| Compound | Case | Functional | Remark | Stable charge state q at EF = EV (amorphous Si₃N₄) [e] | Stable charge state with the Fermi level at the conduction band minimum of a-Si₃N₄ [e] |
|---|---|---|---|---|---|
| an N vacancy near the interface of SiO2 on Si3N4 (model 2) | 4.9 Å into the amorphous Si3N4 from interface 2, at a site bonded to 3 Si | HSE06 | one site in one model; shallow levels aren't counted; its rebonding leaves an atom further out short of a bond | 3 | -3 |